Calculated properties

HgSiSe₃ (#2) by r2SCAN+rVV10 => effective mass of electrons at an angle of 6° to the crystallographic b axis 0.58 m0, CB effective mass me* at 9° from the a* direction 2.3 m0, electron effective mass in a direction tilted 7 degrees from the perpendicular to the ab plane 3.0 m0
strontium titanium tin oxide Sr₂TiSnO₆ (#12) by r2SCAN meta-GGA => electron effective mass in a direction tilted 14 degrees from the perpendicular to the ab plane 1.6 m0, effective mass of electrons in the plane perpendicular to that direction 1.9 m0
lead actinium sulfide PbAc₂S₄ (#122) by r2SCAN+rVV10 => electron effective mass in the ab plane 0.69 m0, effective mass of electrons along the crystallographic c axis 0.27 m0
Cs₄KCuO₂S (#123) by r2SCAN+rVV10 => electron effective mass in the ab plane 0.93 m0, effective mass of electrons along the crystallographic c axis 0.49 m0
strontium silver fluoride SrAg₂F₈ (#97) by r2SCAN meta-GGA => electron effective mass in the ab plane 9.1 m0, effective mass of electrons along the crystallographic c axis 2.6 m0
C₁₁H₂₁NO₄ (#4) by r2SCAN+rVV10 => CB effective mass me* at 15° from the a* direction 1.2 m0, electron effective mass along the b axis 2.1 m0, electron mass 15° off the c-axis 2.2 m0
CuFeBr₂Cl₂ (#5) by r2SCAN+U+rVV10 => electron effective mass along the b axis 2.3 m0, CB effective mass me* at 14° from the a* direction 5.9 m0, electron mass 14° off the c-axis 8.4 m0
K₂Ca(TeO₃)₂ (#166) by r2SCAN meta-GGA => electron effective mass in the ab plane 1.4 m0, effective mass of electrons along the crystallographic c axis 20 m0